NaSrSn2O6 (Cmmm) was studied in r²SCAN, where its cell volume per atom equals 13.1 Å³ per atom. the Ta-Ti-W compound TaTiW₂ (F4̄3m) was studied in SevenNet-0 (machine-learned potential), where its lowest ω_opt(Γ) (< 0 if imaginary) equals 81.64 cm-1. the Ti-Nb-Cu compound TiNbCu₄ (F4̄3m) (+2% biaxial strain parallel to (001)) was studied in LDA, where its mass per unit volume equals 8.390 g cm⁻³, its nearest-neighbor distance averaged over all atoms equals 2.508 Å, its distance from titanium to the closest atom in its first coordination shell equals 2.755 Å, its d_max from Ti to its first coordination shell equals 2.940 Å and its strain perpendicular to the (001) plane equals -2.198 %. TeMo₃O₁₂ (Pm) was studied in rev-vdW-DF2, where its mass per unit volume equals 5.026 g cm⁻³, its nearest-neighbor distance averaged over all atoms equals 1.803 Å, its a-axis lattice constant equals 3.857 Å, its lattice constant b equals 3.754 Å, its c equals 13.86 Å and its conventional unit-cell parameter β equals 90.59 degrees.